DFT results

Task: estimate the DFT-PBEsol result for monoclinic V₂FeCo₃ [C2, no. 5] ((001) in-plane biaxial strain of +3%).
Answer: calculated band gap 0.00 eV